Computed values

| Formula | Case | Theory | Remark | log10 of the uptake rate on TiN(100) over that on SiO2 at 150 °C |
|---|---|---|---|---|
| uncovered TiN(100) compared with amorphous SiO2 having an OH density of 4.1 nm⁻² | initial uptake of tricarbonyl(trimethylenemethane)ruthenium after the inhibitor ethanol (100 Pa; a full layer wherever it stays), precursor gas at 10 Pa | transition-state theory on r2SCAN+rVV10 (no better than guessing on published processes) | this method missed its lab check on sticking probabilities; first steps on ideal surfaces, not a film's selectivity; one patch of a glass that a learned potential made; the reference surface relaxed to a lower form; the slab has a lower form; this approach missed its lab check on selectivity; uptake on TiN(100) may be too low | -22.5 |